Simulation summary

Q: What does r²SCAN give for a Co interstitial defect in 2H-AlN (in the q = -1 charge state)?
A: The minimum principal value of the onsite force-constant tensor Φ$_{ii}$ of the cobalt atom is 17.1 eV/Å², the Co self-force constant in the principal direction of intermediate stiffness is 18.8 eV/Å² and the on-site force constant of Co along the stiffest direction is 18.8 eV/Å².